DFT results

trigonal W3ReS6Se2 in P3m1, trigonal / PBE+D3(BJ) (remark: doubtful: the cell and its end members may not have kept one structure) / energy of mixing from W2S3Se and Re2S3Se in the P3m1 structure: 13.25 meV/atom